Calculated properties

Sc6RhTe2 (P-62m, No. 189) was studied in r²SCAN, where its electrons per atom (filled shells, Te 5p) equals 4.6 and its band centre from the Fermi level (filled shells, Te 5p) equals -4.62 eV.
Ca3Pd2Ge2 (Pbcm, No. 57) was studied in r²SCAN, where its electrons per atom (filled shells, Pd 4d) equals 9.5, its band centre from the Fermi level (filled shells, Pd 4d) equals -3.44 eV, its electrons per atom (filled shells, Ge 4s) equals 1.6, its band centre from the Fermi level (filled shells, Ge 4s) equals -8.53 eV, its electrons per atom (filled shells, Ge 4p) equals 3.7 and its band centre from the Fermi level (filled shells, Ge 4p) equals -2.27 eV.
SrPdP (P63/mmc, No. 194) was studied in r²SCAN, where its electrons per atom (filled shells, Pd 4d) equals 9.4, its band centre from the Fermi level (filled shells, Pd 4d) equals -3.05 eV, its electrons per atom (filled shells, P 3p) equals 4.3 and its band centre from the Fermi level (filled shells, P 3p) equals -2.61 eV.
CeMgGa (P-62m, No. 189) was studied in r²SCAN, where its electrons per atom (filled shells, Ce 5d) equals 2.2, its band centre from the Fermi level (filled shells, Ce 5d) equals -1.78 eV, its electrons per atom (filled shells, Ce 4f) equals 1.2, its band centre from the Fermi level (filled shells, Ce 4f) equals -0.30 eV, its electrons per atom (filled shells, Ga 4s) equals 1.3 and its band centre from the Fermi level (filled shells, Ga 4s) equals -6.12 eV.
MnFe2I8 (C2/m, No. 12) was studied in r²SCAN+U+rVV10, where its electrons per atom (filled shells, Mn 3d) equals 5.3, its band centre from the valence band top (filled shells, Mn 3d) equals -3.86 eV, its electrons per atom (filled shells, Fe 3d) equals 6.1, its band centre from the valence band top (filled shells, Fe 3d) equals -5.49 eV, its electrons per atom (filled shells, I 5p) equals 5.4 and its band centre from the valence band top (filled shells, I 5p) equals -1.63 eV.
KHgInCl6 (P-31c, No. 163) was studied in r²SCAN+rVV10, where its electrons per atom (filled shells, K 3p) equals 6.0, its band centre from the valence band top (filled shells, K 3p) equals -11.23 eV, its electrons per atom (filled shells, Hg 5d) equals 10, its band centre from the valence band top (filled shells, Hg 5d) equals -4.90 eV, its electrons per atom (filled shells, In 5s) equals 0.8 and its band centre from the valence band top (filled shells, In 5s) equals -6.20 eV.
InGeNbO6 (P42nm) was studied in r²SCAN, where its electrons per atom (filled shells, In 5s) equals 0.5, its band centre from the valence band top (filled shells, In 5s) equals -5.48 eV, its electrons per atom (filled shells, In 5p) equals 0.7, its band centre from the valence band top (filled shells, In 5p) equals -3.77 eV, its electrons per atom (filled shells, Ge 4s) equals 0.6 and its band centre from the valence band top (filled shells, Ge 4s) equals -7.88 eV.
Within r²SCAN+rVV10, Pt2RhTe6 (C2/m, No. 12) is found to have an electrons per atom (filled shells, Te 5p) of 4.1 and a band centre from the Fermi level (filled shells, Te 5p) of -3.23 eV.